Q: What does r2SCAN+rVV10 give for SnSrOSe (space group Pnma, No. 62)?
A: The m$_{h}$* (∥ c) is 0.45 mₑ, the hole eff. mass (a direction) is 1.3 mₑ and the hole effective mass along [010] is 1.9 mₑ.

Task: estimate the r²SCAN result for AgZnPS4 (space group I-4).
Answer: in-plane (ab) hole effective mass 1.4 mₑ and m$_{h}$* (∥ c) 0.86 mₑ

Task: estimate the r2SCAN+rVV10 result for Cs2TcI2Br4 (space group I4/mmm).
Answer: in-plane (ab) hole effective mass 1.7 mₑ and m$_{h}$* (∥ c) 0.77 mₑ

Q: What does r2SCAN+rVV10 give for C$_{12}$H$_{8}$Cl$_{2}$N$_{2}$O$_{5}$ (space group P$\bar{1}$, No. 2)?
A: The hole eff. mass (a direction) is 1.3 mₑ.

Q: What does r2SCAN+U give for orthorhombic perovskite TiFeO$_{3}$?
A: The hole effective mass along [010] is 24 mₑ and the m$_{h}$* (∥ c) is 30 mₑ.

Task: estimate the r²SCAN result for Zr$_{3}$Lu$_{4}$O$_{12}$ (space group P1, No. 1).
Answer: effective hole mass along a direction tilted 49° from the normal to the b–c plane 8.0 mₑ, valence-band hole effective mass at an angle of 39° to a 8.5 mₑ and m$_{h}$ at 19° to the (001) plane normal 18 mₑ

Task: estimate the r2SCAN+rVV10 result for Cr$_{4}$Ba$_{2}$GeSe$_{10}$ (space group P$\bar{1}$, No. 2).
Answer: m$_{h}$* at 16° from [1$\bar{1}$0] 0.46 mₑ, valence-band hole effective mass at an angle of 20° to a 1.2 mₑ and hole effective mass m$_{h}$* normal to the (001) plane 24 mₑ

Q: What does r2SCAN+rVV10 give for PdSe$_{4}$S$_{2}$Br$_{2}$ (space group P$\bar{1}$, No. 2)?
A: The hole effective mass at 6° from the normal to the ac plane is 1.3 mₑ, the m$_{h}$* at 25° from [101] is 2.7 mₑ and the m$_{h}$* at 11° from [10$\bar{1}$] is 5.6 mₑ.